Relaxed structures from a DFT study of these cases:
- a bilayer of ZrSSe (Se-Zr-S from the bottom) on ZrSSe (S-Zr-Se from the bottom) in AbC AcB stacking; sites lettered from the bottom, anions in capitals
- a bilayer of ZrSSe (Se-Zr-S from the bottom) on ZrSSe (S-Zr-Se from the bottom) midway between AbC AcB and AbC BaC stacking; sites lettered from the bottom, anions in capitals
- a bilayer of ZrSSe (Se-Zr-S from the bottom) on ZrSSe (S-Zr-Se from the bottom) in AbC CbA stacking; sites lettered from the bottom, anions in capitals
- a bilayer of ZrSSe (Se-Zr-S from the bottom) on ZrSSe (S-Zr-Se from the bottom) sliding from AbC AcB to AbC BaC stacking; sites lettered from the bottom, anions in capitals
- a bilayer of ZrSSe (Se-Zr-S from the bottom) on ZrSSe (S-Zr-Se from the bottom) with its upper layer shifted 1/6 of the cell's long diagonal from AbC CbA stacking; sites lettered from the bottom, anions in capitals
- a bilayer of ZrSSe (Se-Zr-S from the bottom) on ZrSSe (S-Zr-Se from the bottom) with its upper layer shifted 5/12 of the cell's long diagonal from AbC CbA stacking; sites lettered from the bottom, anions in capitals

They can include metastable forms, forms that only their symmetry keeps from distorting, and reference structures, such as a clean host or a free molecule. Many lattices were held, and may come from another functional.

A free-standing sheet (2 S, 2 Se and 2 Zr atoms), relaxed in r2SCAN+rVV10:
6
Lattice="3.2329 -1.8665 0 3.2329 1.8665 0 0 0 24" pbc="T T F"
S 0 0 7.135
Zr 2.155 0 8.523
Se 4.311 0 10.142
Se 4.311 0 13.858
Zr 2.155 0 15.477
S 0 0 16.865

A free-standing sheet (2 S, 2 Se and 2 Zr atoms), relaxed in r2SCAN+rVV10 with the layers' lateral shift held:
6
Lattice="3.2329 -1.8665 0 3.2329 1.8665 0 0 0 24" pbc="T T F"
S 0 0 7.256
Zr 2.159 0 8.645
Se 4.306 0 10.264
Se 5.393 0 13.736
Zr 3.229 0 15.356
S 1.077 0 16.744

A free-standing sheet (2 S, 2 Se and 2 Zr atoms), relaxed in r2SCAN+rVV10:
6
Lattice="3.2329 -1.8665 0 3.2329 1.8665 0 0 0 24" pbc="T T F"
S 0 0 7.407
Zr 2.155 0 8.795
Se 4.311 0 10.416
Se 0 0 13.584
Zr 4.311 0 15.205
S 2.155 0 16.593

A free-standing sheet (2 S, 2 Se and 2 Zr atoms), relaxed in r2SCAN+rVV10 with the layers' lateral shift held:
6
Lattice="3.2329 -1.8665 0 3.2329 1.8665 0 0 0 24" pbc="T T F"
S -0.001 0 7.382
Zr 2.154 0 8.77
Se 4.312 0 10.39
Se 0.537 0 13.609
Zr 4.85 0 15.231
S 2.695 0 16.618

A free-standing sheet (2 S, 2 Se and 2 Zr atoms), relaxed in r2SCAN+rVV10 with the layers' lateral shift held:
6
Lattice="3.2329 -1.8665 0 3.2329 1.8665 0 0 0 24" pbc="T T F"
S 0 0 7.364
Zr 2.155 0 8.752
Se 4.311 0 10.373
Se 1.078 0 13.627
Zr 5.388 0 15.248
S 3.233 0 16.636

A free-standing sheet (2 S, 2 Se and 2 Zr atoms), relaxed in rev-vdW-DF2:
6
Lattice="3.2154 -1.8564 0 3.2154 1.8564 0 0 0 24" pbc="T T F"
S 0 0 7.153
Zr 2.144 0 8.554
Se 4.287 0 10.198
Se 4.287 0 13.802
Zr 2.144 0 15.446
S 0 0 16.847

A free-standing sheet (2 S, 2 Se and 2 Zr atoms), relaxed in rev-vdW-DF2 with the layers' lateral shift held:
6
Lattice="3.2154 -1.8564 0 3.2154 1.8564 0 0 0 24" pbc="T T F"
S 0 0 7.269
Zr 2.148 0 8.669
Se 4.282 0 10.314
Se 5.364 0 13.686
Zr 3.211 0 15.331
S 1.071 0 16.731

A free-standing sheet (2 S, 2 Se and 2 Zr atoms), relaxed in rev-vdW-DF2:
6
Lattice="3.2154 -1.8564 0 3.2154 1.8564 0 0 0 24" pbc="T T F"
S 0 0 7.419
Zr 2.144 0 8.819
Se 4.287 0 10.466
Se 0 0 13.534
Zr 4.287 0 15.182
S 2.144 0 16.581

A free-standing sheet (2 S, 2 Se and 2 Zr atoms), relaxed in rev-vdW-DF2 with the layers' lateral shift held:
6
Lattice="3.2154 -1.8564 0 3.2154 1.8564 0 0 0 24" pbc="T T F"
S 0 0 7.393
Zr 2.142 0 8.793
Se 4.289 0 10.439
Se 0.534 0 13.56
Zr 4.825 0 15.208
S 2.68 0 16.607

A free-standing sheet (2 S, 2 Se and 2 Zr atoms), relaxed in rev-vdW-DF2 with the layers' lateral shift held:
6
Lattice="3.2154 -1.8564 0 3.2154 1.8564 0 0 0 24" pbc="T T F"
S 0 0 7.374
Zr 2.144 0 8.773
Se 4.287 0 10.42
Se 1.072 0 13.58
Zr 5.359 0 15.227
S 3.216 0 16.626

A free-standing sheet (2 S, 2 Se and 2 Zr atoms), relaxed in optB86b-vdW:
6
Lattice="3.2112 -1.854 0 3.2112 1.854 0 0 0 24" pbc="T T F"
S 0 0 7.148
Zr 2.141 0 8.551
Se 4.282 0 10.196
Se 4.282 0 13.804
Zr 2.141 0 15.449
S 0 0 16.852

A free-standing sheet (2 S, 2 Se and 2 Zr atoms), relaxed in optB86b-vdW with the layers' lateral shift held:
6
Lattice="3.2112 -1.854 0 3.2112 1.854 0 0 0 24" pbc="T T F"
S 0 0 7.263
Zr 2.145 0 8.666
Se 4.276 0 10.312
Se 5.357 0 13.688
Zr 3.206 0 15.335
S 1.07 0 16.737

A free-standing sheet (2 S, 2 Se and 2 Zr atoms), relaxed in optB86b-vdW:
6
Lattice="3.2112 -1.854 0 3.2112 1.854 0 0 0 24" pbc="T T F"
S 0 0 7.412
Zr 2.141 0 8.815
Se 4.282 0 10.463
Se 0 0 13.537
Zr 4.282 0 15.186
S 2.141 0 16.588

A free-standing sheet (2 S, 2 Se and 2 Zr atoms), relaxed in optB86b-vdW with the layers' lateral shift held:
6
Lattice="3.2112 -1.854 0 3.2112 1.854 0 0 0 24" pbc="T T F"
S 0 0 7.385
Zr 2.14 0 8.788
Se 4.283 0 10.436
Se 0.533 0 13.564
Zr 4.818 0 15.213
S 2.676 0 16.614

A free-standing sheet (2 S, 2 Se and 2 Zr atoms), relaxed in optB86b-vdW with the layers' lateral shift held:
6
Lattice="3.2112 -1.854 0 3.2112 1.854 0 0 0 24" pbc="T T F"
S 0 0 7.366
Zr 2.141 0 8.769
Se 4.281 0 10.417
Se 1.07 0 13.583
Zr 5.352 0 15.231
S 3.211 0 16.634

A free-standing sheet (2 S, 2 Se and 2 Zr atoms), relaxed in LDA:
6
Lattice="3.1673 -1.8286 0 3.1673 1.8286 0 0 0 24" pbc="T T F"
S 0 0 7.243
Zr 2.112 0 8.632
Se 4.223 0 10.26
Se 4.223 0 13.74
Zr 2.112 0 15.368
S 0 0 16.757

A free-standing sheet (2 S, 2 Se and 2 Zr atoms), relaxed in LDA with the layers' lateral shift held:
6
Lattice="3.1673 -1.8286 0 3.1673 1.8286 0 0 0 24" pbc="T T F"
S 0 0 7.359
Zr 2.115 0 8.748
Se 4.22 0 10.378
Se 5.282 0 13.622
Zr 3.164 0 15.252
S 1.056 0 16.64

A free-standing sheet (2 S, 2 Se and 2 Zr atoms), relaxed in LDA:
6
Lattice="3.1673 -1.8286 0 3.1673 1.8286 0 0 0 24" pbc="T T F"
S 0 0 7.518
Zr 2.112 0 8.906
Se 4.223 0 10.539
Se 0 0 13.46
Zr 4.223 0 15.096
S 2.112 0 16.482

A free-standing sheet (2 S, 2 Se and 2 Zr atoms), relaxed in LDA with the layers' lateral shift held:
6
Lattice="3.1673 -1.8286 0 3.1673 1.8286 0 0 0 24" pbc="T T F"
S 0 0 7.493
Zr 2.11 0 8.881
Se 4.224 0 10.514
Se 0.526 0 13.486
Zr 4.753 0 15.12
S 2.639 0 16.506

A free-standing sheet (2 S, 2 Se and 2 Zr atoms), relaxed in LDA with the layers' lateral shift held:
6
Lattice="3.1673 -1.8286 0 3.1673 1.8286 0 0 0 24" pbc="T T F"
S 0 0 7.472
Zr 2.112 0 8.86
Se 4.223 0 10.493
Se 1.056 0 13.507
Zr 5.279 0 15.14
S 3.167 0 16.528

A free-standing sheet (2 S, 2 Se and 2 Zr atoms), relaxed in r2SCAN+rVV10 with the layers' lateral shift held:
6
Lattice="3.2329 -1.8665 0 3.2329 1.8665 0 0 0 24" pbc="T T F"
S 3.233 1.865 7.321
Zr 2.155 -0.002 8.71
Se 4.31 0.004 10.329
Se 1.078 0.463 13.671
Zr 5.388 0.469 15.29
S 3.233 0.468 16.679
